{"formula": "amorphous InGaZnO4 of low density (4.75 g/cm³)", "case": "O atom (bonded to 1 In, 1 Ga and 1 Zn at 1.80 to 2.07 Å), defect-free, quenched sample 1", "xc": "r2SCAN meta-GGA", "remark": "such values missed their lab check; a learned potential made the glass", "C_Q(¹⁷O) [MHz]": 5.20, "EFG asymmetry parameter η": 0.30}
{"formula": "polar orthorhombic Hf0.5Zr0.5O2 (space group 29) with a cation-site Ti fraction of 25%", "case": "stress-free, Hf12Zr12Ti8O64 SQS supercell, one configuration", "xc": "r2SCAN+rVV10", "remark": "not checked against measurements", "unit-cell edge length a [angstrom]": 5.222, "unit-cell edge b [angstrom]": 4.955, "c-axis lattice parameter [angstrom]": 5.003}
{"formula": "gaseous SiMe2(NHMe)", "case": "name: dimethyl(methylamido)silicon", "xc": "ωB97M-V//ωB97X-D3(BJ)", "Si 3p character of the added electron's orbital in the geometry-optimised anion [%]": 60, "Si 3s character of the added electron's orbital in the geometry-optimised anion [%]": 20, "C 2p character of the added electron's orbital in the geometry-optimised anion [%]": 7, "H 1s character of the added electron's orbital in the geometry-optimised anion [%]": 6, "r_rms of the extra electron's orbital in the relaxed anion [angstrom]": 1.9}
{"formula": "electron-induced cleavage of a free Rh(NH2)2 molecule into neutral Rh(NH2), the NH2⁺ fragment ion and 2 outgoing electrons", "xc": "B2GP-PLYP-D3(BJ)//ωB97X-D3(BJ)", "remark": "not checked against measurements", "thermochemical threshold Eth(0 K) [eV]": 14.01}
{"formula": "tricarbonyl(1,3-cyclohexadiene)ruthenium adsorbed on hydroxylated α-Al2O3(0001), with 15.3 bridging OH per nm²", "case": "associative (non-dissociative) adsorption at 0.73 nm⁻²", "xc": "r2SCAN+rVV10", "E_def(surface) [eV]": 0.04, "E_def(adsorbate) [eV]": 0.03, "interaction energy of the deformed adsorbate and surface [eV]": -0.85, "nonlocal dispersion contribution to the adsorption energy [eV]": -0.47}
{"formula": "isolated neutral Se–Cd atom pair", "case": "lowest electronic state found, unrestricted calculation", "xc": "scalar-relativistic LDA", "remark": "unlike r2SCAN's", "net number of unpaired electrons at 0.4 Å": 2}
{"formula": "gaseous BiCl", "case": "name: bismuth monochloride", "xc": "binary-encounter-Bethe (BEB) theory on Hartree-Fock orbitals with an ωB97M-V threshold", "remark": "not checked against measurements", "peak electron-impact TICS [Å²]": 8.52, "position of the maximum in the electron ionisation cross-section [eV]": 54}
{"formula": "CH3N(CH3)CH2CN(CH3)CH3(a) → CH3N(CH3)CH2C(a) + N(CH3)2(a), NiAl(110), Al/Ni termination", "xc": "harmonic transition-state theory on rev-vdW-DF2", "remark": "this method missed its lab check on barriers", "lg(k_fwd/s⁻¹) at 200 °C": 7.7, "lg(k_fwd/s⁻¹) at 300 °C": 8.7, "lg(k_fwd/s⁻¹) at 400 °C": 9.5, "300 °C reverse rate constant per site at unit coverages, log10(k/s⁻¹)": 5.4}
{"formula": "isolated neutral Te–Ir atom pair", "case": "ΔE = E_pair − ΣE_atom, lowest electronic state identified", "xc": "scalar-relativistic r2SCAN", "remark": "not checked against measurements", "interaction potential at an internuclear distance of 0.9 Å [eV]": 503.3, "interaction potential at an internuclear distance of 1 Å [eV]": 318.8, "interaction potential at an internuclear distance of 1.1 Å [eV]": 204.2}
{"formula": "a-GaZnO (Ga:Zn = 2:1)", "case": "O atom (bonded to 2 Ga and 1 Zn; 3.40 Å from the defect) at an O vacancy holding two H (charge 0; as two H on metals; the missing O was bonded to 3 Ga; nearest metals Ga at 1.9 Å, Ga at 2.0 Å, Ga at 2.4 Å, Ga at 3.3 Å and Ga at 3.4 Å)", "xc": "HSE06 on r2SCAN geometries", "remark": "such values missed their lab check; a learned potential made the glass", "C_Q(¹⁷O) [MHz]": 6.57}
{"formula": "dehydrated surface of amorphous SiO2 bearing strained, exposed Si centers and 1.4 free OH groups per square nanometer", "case": "reaction [C4H9S]* + Hf(NMe2)4 → NMe2* + [C4H9S]Hf(NMe2)3 (Hf(NMe2)4 = tetrakis(dimethylamido)hafnium) at a full inhibitor layer of butanethiol (bound by BuSH → C4H9S* + H*; 0.7 per nm²), cell footprint 1.45 nm², gas pressure set to 10 Pa", "xc": "transition-state theory on optB88-vdW//r2SCAN+rVV10", "remark": "not checked against measurements; an unconfirmed saddle; one patch of a glass that a learned potential made; the separated products may be too high; the slab has a lower form; with estimated vibrations", "log10(r_net / s⁻¹) per site at 150 °C, competing reactions neglected": -6.0, "log10(r_net / s⁻¹) per site at 250 °C, competing reactions neglected": -3.1, "log10(r_net / s⁻¹) per site at 350 °C, competing reactions neglected": -3.7}
{"formula": "Si(111), with one H on each top Si atom", "case": "etch step (*Si)GeHCl2 + HCl(g) → *SiH + GeHCl3(g) (HCl breaking the last Ge-Si back bond), 1.15 nm² cell", "xc": "transition-state theory on RPBE//r2SCAN+rVV10", "remark": "r2SCAN+rVV10 missed its lab check on barriers", "log base 10 of the number of barrier crossings per second per open site from the gas at 25 °C and 1 Torr": -32.2, "log base 10 of the number of barrier crossings per second per open site from the gas at 250 °C and 1 Torr": -17.2, "log base 10 of the number of barrier crossings per second per open site from the gas at 600 °C and 1 Torr": -9.2}